Task: estimate the r2SCAN+U result for Zn2FeTeO6 [P1].
Answer: electron DOS mass m$_{de}$ 0.30 mₑ, effective density of states at the conduction band edge at 300 K 4e+18 per cm³, gap to the next-higher conduction band in the same spin channel 1.66 eV, effective hole mass 23 mₑ, valence-band density-of-states effective mass 14 mₑ and effective density of states in the valence band at 300 K 1.4e+21 per cm³